Computed values

The reaction [C2H3O2]* + Mo(MeCp)(CO)2(NO) → [C2H3O2]Mo(MeCp)(CO)(NO)* + CO (Mo(MeCp)(CO)2(NO) = dicarbonyl(methylcyclopentadienyl)(nitrosyl)molybdenum) at a full inhibitor layer of acetic acid (bound by AcOH + OH* → C2H3O2* + H2O; 3.4 per nm²), less one molecule per cell, on amorphous SiO₂ film surface with an areal OH density of 4.1/nm² (supercell area of 1.45 nm²) was studied in HSE06-D3(BJ)//r2SCAN+rVV10 (remark: not checked against measurements; one patch of a glass that a learned potential made; the slab has a lower form), where its reaction energy to the adsorbed products, relative to the separated reactants equals 0.75 eV.

The reaction Mo(NtBu)2(NMe2)* + H2 → MoH(NtBu)2* + HNMe2 on amorphous MoO3 with 4.1 OH per nm² (a model of molybdenum's native oxide), carrying the product of O-H* + Mo(NtBu)2(NMe2)2 → O-Mo(NtBu)2(NMe2)* + HNMe2 (supercell area of 1.46 nm²) was studied in optB88-vdW//r2SCAN+rVV10 (remark: not checked against measurements; one patch of a glass that a learned potential made), where its E(separated products) − E(separated reactants) equals 1.10 eV.